Calculated properties

Calculations on La4Cu4O9 (Pm, no. 6) with r2SCAN+U yield a net spin moment of 0.0 Bohr magnetons per atom.
With r2SCAN, we obtain for Hf2TiN4 (Pnma, no. 62) an E_form of -1.7 eV per atom.
With r2SCAN, we obtain for Ti5C2S (P6_3/mmc, no. 194) a volume of 14 Å^3/atom.
Calculations on Fe3CoAl6 (P4/mmm, no. 123) with r2SCAN yield a volume of 12 Å^3/atom.
Experimentally, Mg2Ge (Fm-3m) has a smallest direct gap of 1.6 eV (fluorite, Γ15 to Γ1 transition, from optical spectra). With HSE06, we obtain for antifluorite Mg2Ge (Fm-3m, no. 225) a calculated direct gap Eg^dir of 1.75 eV.
With r2SCAN+rVV10, we obtain for AlSnTaO6 (P2_12_12, no. 18) a volume of 11 Å^3/atom.
Calculations on MgSn2Sb2 (I4_1/amd, no. 141) with r2SCAN+rVV10 yield an E_form of -0.1 eV per atom.
Calculations on MnNi4Be2Ga (P4/nmm, no. 129) with r2SCAN yield a mass per unit volume of 7.59 g/cc, an energy above the convex hull of competing phases of 21 meV/atom, a cohesive energy Ec of 4.44 eV per atom and a DOS at EF of 0.35 per eV per atom.
Calculations on Y2Cu2O5 (Pnma, no. 62) with r2SCAN+U yield an energy lowering from the trial's own spin structure to the most stable one found, whether collinear or non-collinear of 0.0 meV per magnetic atom, an energy gain of noncollinear order at fixed geometry of 0.0 meV per magnetic atom, an E(lowest collinear) − E(noncollinear) of 0.0 meV per magnetic atom, an energy gain of noncoplanar order over the lowest coplanar or collinear state of 0.0 meV per magnetic atom, a stabilisation of the most favourable collinear or non-collinear magnetic structure with respect to FM of 42 meV per magnetic atom and a net magnetization μ₀M with unconstrained spin directions of 0.00 T.
With r2SCAN, we obtain for LaTa2NbN6 (C2/m, no. 12) a calculated band gap of 0.8 eV.
Calculations on VCrCo2Si2 (P2_1/m, no. 11) with r2SCAN yield a maximum local moment m_max of 2.73 μ_B, a saturation magnetic polarisation Js of 0.00 T and an unsigned degree of spin polarisation at EF of 0.00 %.
With r2SCAN, we obtain for NaPdZn (Imma) a volume of 17 Å^3/atom.
Calculations on Mn3Ti8N12 (C2/m, no. 12) with PBEsol yield an E_form of -1.4 eV per atom.
Calculations on TiIrO4 (Pc, no. 7) with r2SCAN yield an E_form of -2.1 eV per atom.
Calculations on NiAs2S4 (C2/m, no. 12) with r2SCAN+rVV10 yield an E_form of -0.2 eV per atom.
Calculations on AlOsO4 (P2_1/c, no. 14) with HSE06 yield a calculated direct gap Eg^dir of 1.80 eV.